First-principles data

## ScTi4Al5 in P4/mmm
PET-OMat-S (machine-learned potential) results
arithmetic mean of the Voigt and Reuss shear moduli: 58.35 GPa
VRH-averaged elastic modulus E: 147.1 GPa
c11: 161.5 GPa
c12: 63.59 GPa
c13: 82.14 GPa
c33: 142.5 GPa

## BeCd4S5 in I-4
r²SCAN results
direction-averaged hole mass mh (harmonic mean): 0.417 m_0

## HfTiRhAg3 in P4mm
r²SCAN results
magnetic moment per atom: 0.11 Bohr magnetons per atom

## TaRhCoZn in F-43m
GGA-PBEsol results
magnetic moment per atom: 0.15 Bohr magnetons per atom